Calculated properties

- Ru diffusion along the Σ3(111)[1-10] symmetric tilt GB in fcc Ir: RPBE (remark: the same calculation in r2SCAN missed its lab check) energy of substitutional Ru relative to the lowest-energy Ru configuration there 0.00 eV, E(Ru_Ir + V_Ir pair) − E(most stable Ru state there) 1.28 eV
- bare CoSi2(111), ending in a Si-Co-Si trilayer, Ta atom (bonded to 5 F, and to Co and Si of the surface) of intact adsorbed TaF5, coverage 0.91 per nm²: r²SCAN ΔSCF on r²SCAN+rVV10 geometries (remark: its lab check passed, but had no case like this; partly dissociated, with a bond stretched by over 18%; its calibration, in a metal, may not carry over; less sure for a transition metal in a compound) Ta 4f7/2 binding energy (referenced to the Fermi level, calibrated to one measured line) 25.60 eV
- transition state of the gas-phase silylation Pt(CH3)2(cod) + SiH2Cl2 → Pt(SiHCl2)(CH3)(cod) + CH4, singlet path, step 2 of 2; cod: 1,5-cyclooctadiene: ωB97X-D3(BJ) separation of the hydrogen and carbon atoms between which the reaction forms a bond 1.58 angstrom, Mayer bond order of the H–C bond formed in the reaction 0.38
- polar orthorhombic HfO2 (space group No. 29), interstitial O (O_i), overall spin moment 0 μB when the defect charge is +2, 1 μB when it is +1, metastable arrangement when it is +1: r²SCAN + one-dimensional multiphonon theory with HSE06 coupling (remark: a lower electronic state was found; one charge is never the lowest (negative U); the carrier changes its orbital on the way; such values missed their lab check badly, and real capture can be far faster) hole-capture cross section of the +1 charge state at room temperature, direct multiphonon process 5.3e-18 cm²
- GaAs (space group No. 216), H interstitial at the As core of the vacancy-type Frank partial, Burgers vector b = 1/3⟨111⟩, dislocation line ∥ ⟨110⟩, stacking fault plane (111), most stable core found, defect spacing along the line 16.0 Å: dielectric-dependent r²SCAN hybrid on r²SCAN geometries (remark: the same calculation in r2SCAN missed its lab check in Si; the clean core has a lower form, which was corrected for; includes the potential of a charged line, which depends on the cell) defect–dislocation binding energy for q = +1, positive for attraction 1.44 eV
- β-Ga2O3 (space group C2/m), Pb on Ga's site, charge -1, on the Ga site with 6 O at 1.94 to 2.07 Å: DFT-r2SCAN (remark: such values missed their lab check) initial-state ΔEB(O 1s), defective minus perfect crystal, for a single atom 2.3 Å from the defect centre (lower signed value of 2 site types there) -1.13 eV, initial-state O 1s core-level shift (CLS, binding-energy scale) from pristine bulk for one atom in the shell 2.3 Å from the defect center, higher in value of the shell's 2 site classes -1.00 eV, initial-state ΔEB(O 1s), defective minus perfect crystal, for a single atom 2.4 Å from the defect centre (lower signed value of 2 site types there) -0.99 eV, initial-state O 1s core-level shift (CLS, binding-energy scale) from pristine bulk for one atom in the shell 2.4 Å from the defect center, higher in value of the shell's 2 site classes -0.74 eV, initial-state O 1s core-level binding-energy shift relative to the perfect crystal, averaged over 2 atoms 2.5 Å from the defect center -0.68 eV, initial-state O 1s BE shift vs. pristine bulk (one atom, 3.0 Å from defect center) 0.12 eV
- a Si dangling bond (backed by three O) near the interface of SiO2 on Si(001) (model 3), 3.6 Å into the amorphous SiO2 from interface 2, total charge 0, reaction: Si• + H2S → Si-SH + H: RPBE (remark: one path at one site in one model; not checked against measurements) ΔE = E_final − E_initial 0.27 eV
- wurtzite ZnO, clean (10-10) surface, ordered monolayer of the phosphonic acid C6H7O3P (R-PO(OH)2 → RPO3H* + H*, R = phenyl, H* on a surface anion), coverage 2.39 molecules nm⁻², 2 per surface cell: rev-vdW-DF2 (remark: protons moved, so the layer isn't quite the equation's product) ⟨N_bonds⟩ (molecule–surface) 2 per molecule, mean molecule–substrate oxygen–zinc bond distance 1.94 angstrom
- cubic Y2O3, In interstitial (In_i), in the lowest-lying minimum on its diffusion path: DFT-HSE06 (remark: not checked against measurements) charge-state +3 relaxation volume, Fermi level pinned to the valence band edge 11.5 Å³, relaxation volume (charge state +3, electron reservoir at the CBM) 25.5 Å³
- InP(110) at zero adsorbate coverage, etch step CH2F2(g) → CH2F (on 1 P) + F (on 1 In) (CH2F2 breaking its C-F bond), A = 1.47 nm² per surface cell: rev-vdW-DF2//r²SCAN+rVV10 (remark: not checked against measurements) activation barrier relative to the adsorbed state 0.85 eV, transition state energy with respect to the separated reactants 0.55 eV, Eb,rev 1.54 eV, overall barrier height, max(Ej − Ei) for state j after state i 0.85 eV
- the gas-phase ligand exchange Ta(CH3)3Cl2 + SiCl(CH3)3 → Ta(CH3)2Cl3 + Si(CH3)4: PW6B95-D3(BJ)//ωB97X-D3(BJ) (remark: not checked against measurements) enthalpy of the singlet transition state relative to the separated reactants at 298 K 151.1 kJ mol⁻¹
- OH-terminated amorphous InGaZnO4 (6.9 OH nm⁻²), band of the twist of SiH2 bonded to two O (mixed with the bend of OH bonded to two Zn; one mode per cell) at the reacting site after the step O-H* + O-SiH3* → (O)2SiH2* + H2 (earlier: SiH3(NiPr2) binds at O-H and loses NiPr2 as HNiPr2), A_cell = 1.2 nm²: DFT-PBEsol (remark: such values missed their lab check in r2SCAN+rVV10; one small patch, and a learned potential made the glass; the product may have lower forms) harmonic vibrational wavenumber ν̃ 700 cm-1
- W(110) (clean surface), surface W atom (bonded to 10 W, and to Al of the adsorbate; level with the adsorbate-free surface's top heavy atom) beside intact adsorbed AlMe2Cl, adsorbed at an areal density of 0.88/nm²: RPBE ΔSCF on r²SCAN+rVV10 geometries (remark: its lab check passed, but had no case like this; at best metastable, as a reacted form is lower) W 4f7/2 binding energy (referenced to the Fermi level, calibrated to one measured line) 31.05 eV, tungsten 4f7/2 core-electron binding energy shift (ΔCEBE) from the same level in the substrate -0.34 eV
- H atom adsorbed on the mixed Al/Ni-terminated NiAl(110) surface with 10.7 H/nm² preadsorbed, lateral cell area: 0.94 nm²: r²SCAN+rVV10//rev-vdW-DF2 (remark: the same calculation in rev-vdW-DF2 missed its lab check on clean surfaces) E_form (ref. H2(g)) -0.04 eV, coverage-induced change in adsorption energy from the clean surface (positive if weaker) 0.41 eV
- amorphous indium gallium oxide with an atomic In:Ga ratio of 1:5, O atom (bonded to 1 In and 2 Ga; 3.63 Å from the defect) at interstitial H (charge -1; as a hydroxyl; nearest metals Ga at 2.6 Å, In at 2.7 Å, Ga at 2.8 Å, Ga at 2.9 Å and Ga at 3.2 Å): DFT-r2SCAN (remark: such values missed their lab check; a learned potential made the glass; metals trap two of the electrons, and in HSE06 such forms are almost never as stable as charge +1; includes a lasting rearrangement of the glass) ¹⁷O quadrupolar coupling constant C_Q 5.57 MHz, EFG asymmetry parameter η 0.16
- interstitial F in amorphous In-Ga-Zn oxide (In:Ga:Zn = 2:1:2), mean over sites: DFT-HSE06 (remark: a learned potential made the glass; not checked against measurements; a lower hop is often missed; one hop doesn't show how mobile it is) minimum F jump barrier, charge state -1 0.77 eV
- reaction Ru(C2H5)Cp(CO)2(g) + 14 H2O(g) → Ru(s) + 7 CO2(g) + 2 CO(g) + 19 H2(g): r²SCAN+rVV10//rev-vdW-DF2 (remark: this method missed its lab check, putting depositions too far uphill) reaction energy (electronic) 9.87 eV, reaction Gibbs energy at 200 °C with all gaseous species at partial pressures of 1 bar -0.44 eV, reaction Gibbs energy at 300 °C with all gaseous species at partial pressures of 1 bar -1.86 eV, reaction Gibbs energy at 400 °C with all gaseous species at partial pressures of 1 bar -3.34 eV
- aqueous [CeF3(H2O)4], distorted pentagonal bipyramidal, doublet: ωB97M-V/SMD//B3LYP-D4 with no outer waters highest occupied orbital eigenvalue εH -8.020 eV, lowest virtual orbital energy εL (possibly a diffuse state) 0.379 eV, implicit solvation energy -265.6 kJ mol⁻¹, dipole moment 18.84 D
- HBr on GaN(10-10) with full NH2 coverage of the top Ga atoms and full H coverage of the top N atoms (one per atom), coverage 1.01 per nm², reacted: split into Br (unbound) and H (on N), 1 Br-H bond opened: rev-vdW-DF2//r²SCAN+rVV10 (remark: not checked against measurements; other products may be lower) adsorption energy with surface reaction, referenced to the gas-phase molecule (exothermic negative) -1.66 eV
- TiSi (space group No. 62), unsupported nanowire of diameter 1.02 nm with its axis along [100], made, 36 atoms per unit cell, composition Ti18Si18: RPBE on rescaled r²SCAN geometries (remark: functionals differ widely on its moments) maximum atomic magnetic moment 0.13 Bohr magnetons, minimum atomic magnetic moment m_min (negative when opposite to the largest moment) 0.00 Bohr magnetons, net magnetic moment per 36-atom cell (sum of atomic moments) 0.52 Bohr magnetons
- β-Si3N4(0001) with 6.0 NH2 and 6.0 NH per nm², reaction N-H* + B(NMe2)3 → N-B(NMe2)2* + HNMe2 (first ligand exchange), 1.50 nm² cell: transition-state theory on rev-vdW-DF2//r²SCAN+rVV10 (remark: r2SCAN+rVV10 missed its lab check on barriers) base-10 logarithm of the forward reaction rate constant (s⁻¹) from the adsorbed complex at 100 °C -14.7, base-10 logarithm of the forward reaction rate constant (s⁻¹) from the adsorbed complex at 200 °C -9.1, base-10 logarithm of the forward reaction rate constant (s⁻¹) from the adsorbed complex at 300 °C -5.4, base-10 logarithm of the forward reaction rate constant (s⁻¹) from the adsorbed complex at 400 °C -2.8
- As2Se3 in the amorphous state, one HF molecule, at the limiting aperture of a single model cell, centered 2.06 Å from the closest atom of the undeformed glass, with a nearest contact of 2.03 Å from diffusant H to network Se: PBE0-D3(BJ) on r²SCAN+rVV10 geometries (remark: not checked against measurements; a learned potential made the glass; a lower path may be missing) energy barrier for permeation from the gas phase to the highest saddle point on the most favourable path through the glass 0.39 eV, diffusion energy barrier ΔE_diff (top of the easiest pathway through the glass, with the lowest-energy site as zero) 0.83 eV
- ScAl (space group Pm-3m), Cr on Al's site: optB86b-vdW on r²SCAN geometries Cr magnetic moment 1.30 Bohr magnetons
- aqueous reaction of OH⁻ and N(CH3)4⁺ with Si(NHSiH3)(OH)2-NHSiH3 (a model cluster for Si3N4) that breaks the Si–N bond, reactants plus 3 explicit H2O, preformed etchant complex conc. 1 M, associative mechanism: ωB97M-V/C-PCM//B3LYP-D4 (remark: this method missed its lab check) ΔGRC relative to isolated reactants (T = 25 °C) -20.1 kJ mol⁻¹, free energy of the Si–O bond-forming transition state TS1 relative to the isolated reactants at 25 °C 29.3 kJ mol⁻¹, relative free energy ΔG of the adduct IM1 at 25 °C (separated reactants taken as zero) 0.0 kJ mol⁻¹, relative free energy of the second transition structure (H transfer) at 25 °C, with the sum of the isolated reactants set to zero 38.8 kJ mol⁻¹, second-intermediate free energy referenced to the free reactants (adduct, 25 °C) 37.0 kJ mol⁻¹, ΔGPC relative to isolated reactants (T = 25 °C) -39.7 kJ mol⁻¹